Compound, Space group, Case, Method, Remark, Result, observed
ordered Ta₀.₅Nb₀.₅SiC₂, P3m1, -3% biaxial strain parallel to (10-10), DFT (LDA), -, volume 11.6 Å³ per atom, -
NiAuPb₂, P-3m1, "-3.6% biaxial strain in (10-10), no Poisson relaxation", DFT (r2SCAN), -, D(E) averaged from about 0.2 eV below to about 0.2 eV above E_F 0.507 states/eV per atom; average v_F 7.600 10⁵ m/s; strain-induced change in total energy 37.98 meV/atom; average in-plane stress (tensile positive) -8.407 GPa, -
LiIrS2, P-3m1, -, DFT-PBEsol, -, enthalpy of formation -0.80 eV/atom, -
ordered Ga₁.₅Al₁.₅BAs₄, R3m, -, hybrid DFT (HSE06), -, calculated minimum direct band gap 0.872 eV; hole effective mass (harmonic mean over directions) 0.232 m₀, -
HfNi4Cu, F-43m, -, optB86b-vdW, -, D(E) averaged from about 0.2 eV below to about 0.2 eV above E_F 0.640 states/eV per atom, -
Be3Zn2Se5, R3m, on the lattice of Be3Zn2S5, DFT-PBEsol, without LO-TO splitting, highest optical phonon frequency at Γ 656 cm-1, -
Nb₆Mo₄CoRu, I4/mmm, -, PET-OMat-S (machine-learned potential), -, "G_VRH 67.37 GPa; polycrystalline Young's modulus (Hill) 182.4 GPa; ω_max(Γ) of the simulation cell 253.3 cm-1; E_mix (ref. Nb₃Mo₂Co and Nb₃Mo₂Ru, both P4/mmm) 4.108 meV/atom; Poisson's ratio ν_H in the Hill approximation 0.354; v_L (polycrystal) 5.673 km/s", -
CaLa₂Se₃, P-3m1, -, DFT (r2SCAN), -, product of resistivity and electron mean free path along the c direction 96.45 10⁻¹⁶ Ω m², -
ordered Ge₀.₂₅Sn₀.₇₅O₂, Pmmm, -, DFT-PBEsol, without LO-TO splitting, highest optical phonon frequency at Γ 792 cm-1, -
Ir2Si, P-62m, -, DFT (r2SCAN), -, D_calc 16.43 g/cm3; mean nearest-neighbour (NN) spacing 2.355 Å; cell parameter a 6.177 Å; unit-cell edge length c 3.786 Å; average distance from the Ir site to the atoms in its nearest-neighbour shell 2.724 Å, Ir2Si (Pnma): density 17.066 g/cm³ (X-ray)
AlB₄P₄Sb, I-4, -, DFT-PBEsol, -, single-crystal elastic constant C13 82.80 GPa; single-crystal elastic constant C33 242.4 GPa; single-crystal elastic constant C44 124.5 GPa; Poisson's ratio ν_H in the Hill approximation 0.193; calculated Vickers hardness (empirical relation) 15.57 GPa; v_L (polycrystal) 8.573 km/s, -
ZrCuIn₅, P4/mmm, -, DFT (r2SCAN), -, D_calc 7.939 g/cm3; mean nearest-neighbour (NN) spacing 2.833 Å; cell parameter a 4.439 Å; unit-cell edge length c 7.738 Å; average Cu-site bond length (8 nearest neighbors) 2.711 Å, -